Calculated properties

W3GeSi5 [Fmm2, No. 42], under 2.5 GPa
functional: SevenNet-0 (machine-learned potential)
volume: 13.8 Å3/atom